Simulation summary

Hf2N2Zr (space group R-3m); DFT-r2SCAN; ΔE_f -1.6 eV/atom
Cu3La3Sb4 (space group I-43d); DFT-HSE06; calculated smallest valence-to-conduction band separation at the same k-point 0.56 eV
NTa2 (space group P-3m1); the bands' velocities (r2SCAN, with PBEsol's spin-orbit correction); unscreened plasma frequency (r2SCAN, spin-orbit corrected where applicable) 6.14 eV
CdP4 (space group P21/c); DFT-HSE06; highest principal lattice thermal conductivity at 300 K from the Peierls–Boltzmann equation with the HSE06 hybrid functional 1.44 W m-1 K-1
SrAuO2 (space group C2/m); HSE06, on the structure from r2SCAN; HSE06 electronic dielectric constant 5.18
CaGeLi2O4 (space group I-42m), (101)-oriented surface; DFT-r2SCAN; specific surface energy 1.1 J/m²
Bi4CaO9 (space group Cmc2_1); DFT-HSE06; V/N 15 Å³/atom
Ni2Tc (space group Immm), (110)-oriented surface, no spin; DFT-r2SCAN; work function Φ 5.1 eV
Fe2Sc3Si3 (space group Cmcm); DFT-PBEsol; V/N 15 Å³/atom
PSb4Te7 (space group P-3m1); DFT-r2SCAN; width of the spectral range with hyperbolic behavior 0.00 eV; C* value in CIELAB colour space 2; perceptual lightness L* 92; a* (CIE 1976 L*a*b*) -1; CIE 1976 colour parameter b* -1; lowest plasma energy E_p over electric-field directions 1.69 eV
iridarsenite (As2Ir); DFT-r2SCAN; calculated density 10.73 g/cm^3; energy above the convex hull of competing phases -115 meV/atom; cohesive energy 4.84 eV/atom [lab value: density = 10.92 g/cm³ (iridarsenite)]
Tm4Mo4O11 (space group Pbam); r2SCANh (remark: 4f levels left out); calculated smallest valence-to-conduction band separation at the same k-point 0.77 eV